{"formula": "AlLi₃N₂", "sg": "Ia-3", "case": "at a temperature of 300 K", "xc": "r2SCAN meta-GGA", "median free path (heat carriers) [nm]": 45, "median speed (heat carriers) [km/s]": 6.2, "median lifetime (heat carriers) [ps]": 6.4}